Calculated properties

## polar Pca2_1 Hf0.5Zr0.5O2(001) slab between the Ti faces of two TiN(111) electrodes shorted together, ordered-alloy film 8 cation planes thick, rock-salt TiN strained to match it, abrupt single-domain model, polarization from the cubic fluorite reference, top interface with Pt taking the metal sites of the electrode's first plane, P pointing toward the top interface
spin-polarized r²SCAN+rVV10 on geometries relaxed without spin results
remark: the same calculation in HSE06 missed its lab check; an electrode reconstructed
electron injection barrier at the electrode from which the polarization points away: 1.13 eV
electron injection barrier at the electrode to which the polarization points: 2.86 eV
p-type SBH (polarization away from the interface): 3.52 eV
E_F − E_V at the interface that the polarisation points towards: 1.79 eV

## wurtzite Al0.75Y0.25N(0001) capacitor with short-circuited Ni(111) electrodes, 8 cation layers thick, ordered alloy with minority cations in zigzag chains, fcc Ni strained to match the film, abrupt interfaces, single domain
HSE06 band edges on the r²SCAN+rVV10 line-up results
remark: this method missed its lab check
electron injection barrier at the electrode from which the polarization points away: 1.54 eV
electron injection barrier at the electrode to which the polarization points: 1.97 eV
p-type SBH (polarization away from the interface): 2.48 eV
E_F − E_V at the interface that the polarisation points towards: 2.06 eV

## zero-bias MIM junction of FE ZrO2(001) (Pca2_1) with W(110) on both sides, N = 8 cation planes, bcc W electrodes strained to the film lattice, abrupt monodomain model, P from the cubic (Fm-3m) fluorite reference, top interface modified by −1/2 O and +1/2 F per outermost cation, P toward the top interface
PBEsol with a finer k-mesh on r²SCAN+rVV10 geometries results
remark: the same calculation in HSE06 missed its lab check
electron injection barrier at the electrode from which the polarization points away: 1.30 eV
electron injection barrier at the electrode to which the polarization points: 1.27 eV
p-type SBH (polarization away from the interface): 2.55 eV
E_F − E_V at the interface that the polarisation points towards: 2.57 eV

## (0001)-oriented wurtzite-type ZnO between Re(0001) electrodes at zero bias, 8 cation monolayers (ML), hcp Re lattice-matched to the film by strain, one domain
HSE06 band edges on the r²SCAN+rVV10 line-up results
remark: this method missed its lab check; an interface reacted; a band edge is near the Fermi level in r2SCAN+rVV10, so carriers may spill into the film
electron injection barrier at the electrode from which the polarization points away: -0.41 eV
electron injection barrier at the electrode to which the polarization points: 0.40 eV
p-type SBH (polarization away from the interface): 2.96 eV
E_F − E_V at the interface that the polarisation points towards: 2.14 eV

## a shorted capacitor of polar (Pca21) Hf0.5Zr0.5O2 (001) between Si-ended CoSi2(001) electrodes, 8 cation planes thick, ordered alloy, fluorite-type CoSi2 strained to fit the film, abrupt single-domain model, polarization counted from cubic fluorite, with 1/2 O removed for each outermost cation at its top interface, polarized toward the top interface
RPBE on r²SCAN+rVV10 geometries results
remark: the same calculation in HSE06 missed its lab check; the electrode is strained by up to 5.1%
electron injection barrier at the electrode from which the polarization points away: 1.33 eV
electron injection barrier at the electrode to which the polarization points: 1.16 eV
p-type SBH (polarization away from the interface): 2.80 eV
E_F − E_V at the interface that the polarisation points towards: 2.97 eV

## short-circuited V(001)/PbZr0.5Ti0.5O3(001)/V(001) capacitor with a tetragonal P4mm film, 17 cation planes thick, ending in (Zr,Ti)O2, ordered alloy, bcc V strained to fit the film, abrupt single-domain model
spin-polarized r²SCAN+rVV10 on geometries relaxed without spin results
remark: the same calculation in HSE06 missed its lab check; the electrode is strained by up to 5.3%; carriers spilled into the film in r2SCAN+rVV10, so barriers and fields reflect a pinned band edge, not the interface; electrons in the film probably pin an interface's barrier
electron injection barrier at the electrode from which the polarization points away: 0.10 eV
electron injection barrier at the electrode to which the polarization points: -0.17 eV
p-type SBH (polarization away from the interface): 2.70 eV
E_F − E_V at the interface that the polarisation points towards: 2.96 eV

## a shorted capacitor of polar (Pca21) Hf0.5Zr0.5O2 (001) between Re(0001) electrodes, 8 cation planes thick, ordered alloy, hcp Re strained to fit the film, abrupt single-domain model, polarization counted from cubic fluorite
RPBE on r²SCAN+rVV10 geometries results
remark: the same calculation in HSE06 missed its lab check; the electrode is strained by up to 5.5%
electron injection barrier at the electrode from which the polarization points away: 1.36 eV
electron injection barrier at the electrode to which the polarization points: 2.25 eV
p-type SBH (polarization away from the interface): 2.82 eV
E_F − E_V at the interface that the polarisation points towards: 1.94 eV

## a shorted capacitor of wurtzite Ga0.67Sc0.33N (0001) between Zr-ended ZrN(111) electrodes, 8 cation planes thick, ordered alloy with zigzag chains of the rarer cation, rock-salt ZrN strained to fit the film, single domain
PBEsol on r²SCAN+rVV10 geometries results
remark: the same calculation in HSE06 missed its lab check; an interface reacted; carriers spilled into the film in r2SCAN+rVV10, so barriers and fields reflect a pinned band edge, not the interface
electron injection barrier at the electrode from which the polarization points away: -0.06 eV
electron injection barrier at the electrode to which the polarization points: 1.12 eV
p-type SBH (polarization away from the interface): 3.08 eV
E_F − E_V at the interface that the polarisation points towards: 1.90 eV

## shorted thin-film capacitor of wurtzite-structured Ga0.67Sc0.33N(0001) with Si-terminated CoSi2(111) as top and bottom electrodes, 8 cation planes, ordered alloy with zigzag chains of the minority cation, fluorite-type CoSi2 strained to the film, abrupt single-domain model
r²SCAN+rVV10 results
remark: the same calculation in HSE06 missed its lab check
electron injection barrier at the electrode from which the polarization points away: 0.86 eV
electron injection barrier at the electrode to which the polarization points: 1.53 eV
p-type SBH (polarization away from the interface): 2.63 eV
E_F − E_V at the interface that the polarisation points towards: 1.96 eV